Calculated properties

RbNbO3 with the perovskite structure, stress-free, space group Amm2, pseudocubic axes a ≤ b ≤ c by r2SCAN+rVV10 (remark: this method missed its lab check; the perovskite cell is probably only metastable; the soft mode is very sensitive to the pseudopotentials; the cell is polar, so this may be a frozen ferroelectric's response; one mode may be slightly unstable) -> soft-mode frequency along the a axis 42 cm-1, frequency of the soft mode polarized along b 315 cm-1, frequency of the c-polarised soft phonon 315 cm-1, proportion of the ionic dielectric response along a arising from the soft phonon 0.99, Δε_soft/ε_ion along b 0.40, c-axis soft-mode contribution normalized to the c-axis ionic dielectric constant 0.40
zinc blende gallium monoarsenide, Ir substituting for Ga (Ir_Ga), total magnetization (μB): 2 for q = 0, 3 for q = -1 by r2SCAN + one-dimensional multiphonon theory with HSE06 coupling (remark: the spin is unsure; the carrier changes its orbital on the way; other routes probably dominate; such values missed their lab check badly, and real capture can be far faster) -> electron-capture cross section of the 0 charge state at room temperature, direct multiphonon process 2e-16 cm²
zinc blende boron nitride, vacancy–S complex (V_B–S_N), charge -1, spin 1/2, about C3v symmetry, nucleus: N with 4 B at 1.57 Å, 2.87 Å from the atom with the most spin, mean of 3 alike by HSE -> ¹⁴N isotropic hyperfine coupling constant 4.06 MHz, dipolar hyperfine coupling T of ¹⁴N (A∥ = A_iso + 2T) 1.09 MHz, ¹⁴N nuclear quadrupole coupling constant 0.21 MHz, electric field gradient asymmetry parameter 0.67, Voronoi atomic spin population ρ 0.018 electrons, s-orbital spin population in the atom's PAW sphere 0.002 electrons
a-InGaZnO (In:Ga:Zn = 3:1:2), O atom (bonded to 3 In and 1 Zn; 3.09 Å from the defect) at interstitial H (charge -1; as H on metal; nearest metals Zn at 1.6 Å, Zn at 1.8 Å, Zn at 3.0 Å, Zn at 3.6 Å and Ga at 3.7 Å) by r²SCAN (remark: not checked against measurements; a learned potential made the glass; usually not the lowest form at this charge; includes a lasting rearrangement of the glass; without the cell's charged background, about 0.2 eV higher per unit of positive charge; with the core hole its sign may differ) -> initial-state chemical shift of the O 1s binding energy from its mean in the defect-free film -0.19 eV, initial-state oxygen 1s core-electron binding energy minus that of the same atom without the defect -0.33 eV
NH2 on OCH3-functionalized α-cristobalite SiO2(101) (4.9 OCH3 per nm²), undissociated, 0.61 molecules/nm² by r2SCAN+rVV10 (remark: at best metastable, as a reacted form is lower in r2SCAN+rVV10) -> Q_Bader(adsorbate), net -0.01 e, adsorption-induced vacuum level shift 0.36 eV, absolute value of the Hirshfeld magnetic moment on the adsorbate 0.94 μB
a 3-atom Zn cluster on Ru(0001), with a quarter layer of O in hcp hollows (2×2), lowest form found, unreacted with the surface by GGA-PBEsol (remark: the same calculation in r2SCAN+rVV10 missed its lab check) -> average adatom–adatom binding energy per atom of the cluster, isolated-adatom reference (positive = attractive) 0.13 eV, E_(N−1) + E1 − EN (adsorbed clusters and isolated adatom) 0.11 eV, E_form per atom (vs. bulk metal) 0.02 eV, average binding energy per atom of the supported cluster, free-atom reference (positive = bound) 1.56 eV
zinc and tungsten co-doped ZrO2, antipolar orthorhombic phase (Pbca), at 3.12% and 3.12% of cation sites, respectively, zero pressure, one Zr30ZnWO64 SQS by r2SCAN+rVV10 (remark: not checked against measurements) -> total energy difference with respect to the polar Pca2_1 polymorph -13.0 meV per formula unit
Ga dangling bond with three N back-bonds plus an added H atom near the interface between SiO2 and the polar faces of Al0.25Ga0.75N, Al0.25Ga0.75N side of interface 1 with SiO2 (Al0.25Ga0.75N(0001), metal polarity), distance 0.6 Å by r²SCAN (remark: one site in one model; a lower structure may be missing; a form with H as a separate proton is probably lower; not checked against measurements) -> detachment energy of hydrogen as a free atom, with the charge state staying at 0 3.38 eV, hydrogen binding energy referenced to the free atom (Fermi energy at the Al0.25Ga0.75N valence-band maximum, positive if favourable) 1.00 eV
adsorbate-free InP(110), etch step *PH + HCl(g) → Cl (on 1 In) + *PH-H (HCl splitting its H-Cl bond; once the site has reacted with 1 HCl), 1.47 nm² supercell by transition-state theory on r2SCAN+rVV10 (remark: not checked against measurements; a barrierless path may exist) -> log10 of the forward rate per vacant site (s⁻¹) from the gas at a reactant partial pressure of 1 Torr and 250 °C 3.8, log10 of the forward rate per vacant site (s⁻¹) from the gas at a reactant partial pressure of 1 Torr and 600 °C 3.6, log10 of the rate constant in s⁻¹ for reaction from the adsorbed state at 25 °C -0.7, log10 of the rate constant in s⁻¹ for reaction from the adsorbed state at 250 °C 5.3, log10 of the rate constant in s⁻¹ for reaction from the adsorbed state at 600 °C 8.5
tetragonal SrTiO3(001) with TiO2 termination, initially bare, after uptake of 7.4 HCl/nm², surface unit cell of 1.21 nm² by r2SCAN+rVV10 (remark: a rebuilt layer, which a real surface needn't reach) -> average Bader charge, before surface modification, on surface O atoms that receive 1 added H -1.25 e, Q_Bader (mean, after modification) of surface O bonded to 1 added H -1.30 e, mean length of the intact back bonds to Sr, Ti before the modification (surface O bonded to 1 H of the added atoms) 2.311 Å, mean length of the intact back bonds to Sr, Ti after the modification (surface O bonded to 1 H of the added atoms) 2.513 Å
OH-terminated amorphous HfO2 (6.7 OH nm⁻²), C atom (in C2H5Zn; bonded to 2 H, C and Zn) of the adsorbed product of the step O-H* + ZnEt2 → O-ZnEt* + C2H6, adsorbed at an areal density of 0.84/nm² by r2SCAN ΔSCF on r2SCAN+rVV10 geometries (remark: not checked against measurements; one small patch, and a learned potential made the glass; the product may have lower forms) -> core-level binding-energy shift of C 1s with respect to C bonded to 2 H, C and Zn in ZnEt2 vapor -1.09 eV, ΔEi for C 1s relative to C bonded to 2 H, C and Zn in gaseous ZnEt2 -0.05 eV, final-state (screening) part of the C 1s shift (relative to C bonded to 2 H, C and Zn in gaseous ZnEt2) -1.04 eV
Ta2AlC [P63/mmc, hexagonal], Sn substituting for Ta (Sn_Ta) by PBEsol on r2SCAN geometries (remark: not checked against measurements) -> solution energy of Sn relative to bulk Sn and bulk Ta 4.05 eV
gas-phase dissociation SiCl3(iPr-amd)⁻ → SiCl3⁻ + iPr-amd, iPr-amd: N,N'-diisopropylacetamidinato by ωB97M-V//ωB97X-D3(BJ) (remark: not checked against measurements) -> dissociation energy D_0 1.69 eV
3C-carborundum [F-43m, cubic], Co substituting for Si (Co_Si), 3C polytype, charge 0, spin 1/2, about Cs symmetry, nucleus: Co with 4 C at 1.93 to 1.94 Å, part of the defect and with the most spin by DD-PBE0 on HSE06 geometries (remark: transition-metal guests' couplings missed their lab check; the orbital term is left out, and may be large) -> one-third of the trace of the ⁵⁹Co hyperfine tensor -66.8 MHz, ⁵⁹Co dipolar hyperfine term A_dip (A∥ = A_iso + 2A_dip) 125 MHz
diamond cubic elemental silicon [Fd-3m, cubic], Cr–Sn complex (Cr_i–Sn_Si), charge +1, spin 5/2, about C2v symmetry, nucleus: Si with 4 Si at 2.32 to 2.36 Å, 4.83 Å from the atom with the most spin, mean of 2 alike by r2SCAN on HSE06 geometries (remark: the isotropic part lacks core polarization) -> isotropic hyperfine constant a(²⁹Si) -4.38 MHz, anisotropic part b of the silicon-29 hyperfine interaction (where A∥ = a + 2b) -0.33 MHz
gaseous Y(NH2), name: amidoyttrium by binary-encounter-Bethe (BEB) theory on G0W0 levels//ωB97X-D3(BJ) (remark: not checked against measurements) -> maximum total electron-impact ionization cross section 9.86 Å², incident electron energy at maximum ionization cross section 49 eV
a-InGaZnO (In:Ga:Zn = 2:1:1), In atom (bonded to 5 O at 2.05 to 2.20 Å), pristine structure from quench run 8 by HSE06 on r2SCAN geometries (remark: such values missed their lab check, which had only other elements; a learned potential made the glass; the sign means little, as η is near 1) -> nuclear quadrupole interaction constant C_Q(¹¹⁵In) -298 MHz
(10-10)-oriented β-Si3N4 with 4.5 NH2 and 4.5 NH surface species per nm², loss peak (mostly the bend of NH bonded to two Si) in the infrared difference spectrum (after less before, reacting groups only, field normal to the surface, 20 cm-1 line width) of the step N-H* + HfCl4 → N-HfCl3* + HCl, 1.3 nm² supercell by r2SCAN+rVV10 (remark: such values missed their lab check in r2SCAN+rVV10; the product may have lower forms) -> harmonic normal-mode frequency 1168 cm-1
0.25 ML O(fcc)/Ir(111)-(2×2), surface Ir atom (bonded to 9 Ir, and to Cl of the adsorbate; 1.2 Å below the adsorbate-free surface's top heavy atom) beside intact adsorbed SiMe2Cl2, adsorbed at an areal density of 0.98/nm² by r2SCAN on r2SCAN+rVV10 geometries (remark: at best metastable, as a reacted form is lower) -> Bader effective charge of iridium in the ground state 0.04 e, QTAIM charge of Ir in the presence of the core hole, including the hole's charge -0.12 e
amorphous In-Ga mixed oxide with a molar In-to-Ga ratio of 1:2, Ga atom (neighbours O at 1.80, 1.80 and 1.85 Å; nearest metal Ga at 3.18 Å; 1.88 Å from the defect) at an O vacancy with one H 3.7 Å away (charge 0; as H on metal; the missing O was bonded to 3 Ga; the metals nearest to the vacant site are Ga at 1.8 Å, Ga at 1.9 Å, In at 2.7 Å, Ga at 2.9 Å and Ga at 3.8 Å) by LAK on r2SCAN geometries (remark: not checked against measurements; a learned potential made the glass; the isotropic part lacks core polarization; this form is never the stable one in HSE06) -> Fermi contact term of the ⁶⁹Ga nucleus 250 MHz, smallest-magnitude principal value of the ⁶⁹Ga hyperfine tensor 230 MHz, intermediate-magnitude principal value of the ⁶⁹Ga hyperfine tensor 232 MHz, ⁶⁹Ga hyperfine principal value (largest in magnitude) 288 MHz
reaction Ni(iPr-amd)2(g) + 3/4 [AlH(CH3)2]2(g) → NiAl(s) + 1/2 Al(CH3)3(g) + 2 CH3CH(CH3)NC(CH3)NC(CH3)CH3(g) + H2(g) + 3/2 CH4(g), iPr-amd: N,N'-diisopropylacetamidinate by optB88-vdW//rev-vdW-DF2 (remark: this method missed its lab check, putting depositions too far uphill) -> reaction energy (electronic) -0.76 eV, free energy of reaction, ΔGr, at 200 °C and a partial pressure of 1 bar for each gas -3.37 eV, free energy of reaction, ΔGr, at 300 °C and a partial pressure of 1 bar for each gas -3.86 eV, free energy of reaction, ΔGr, at 400 °C and a partial pressure of 1 bar for each gas -4.35 eV
the gas-phase ligand exchange AlH2F + BH3 → AlH3 + BH2F by PW6B95-D3(BJ)//ωB97X-D3(BJ) (remark: not checked against measurements) -> enthalpy of reaction at 298 K 34.6 kJ mol⁻¹
aqueous conversion of [Bi(C2H5O7P2)(H2O)4] (capped trigonal prismatic, singlet, ligand bound by 1 alcohol O and 2 phosphoryl O, protonated at phosphoryl O ×2) to [Bi(C2H5O7P2)(H2O)5] (square antiprismatic, singlet, ligand bound by 3 phosphoryl O, protonated at alcohol O and phosphoryl O), balanced by liquid water; ligand, in any protonation state: 1-hydroxyethane-1,1-diphosphonate by ωB97M-V/SMD//B3LYP-D4 with 12 explicit outer waters and a learned potential's vibrations (remark: not checked against measurements; unsure by about 10 kJ/mol) -> change in standard Gibbs free energy at 25 °C 3.0 kJ mol⁻¹
2H-molybdenum(IV) telluride [P63/mmc, hexagonal], Ge substituting for Mo (Ge_Mo) by r2SCAN+rVV10 (remark: the spin is unsure) -> number of unpaired electrons in the +2 charge state 0.0, number of unpaired electrons in the 0 charge state 2, number of unpaired electrons in the -1 charge state 1, number of unpaired electrons in the -2 charge state 0.0, Ge site-projected magnetic moment inside the PAW augmentation sphere, defect charge 0 0.01 μB, Ge site-projected magnetic moment inside the PAW augmentation sphere, defect charge -1 0.01 μB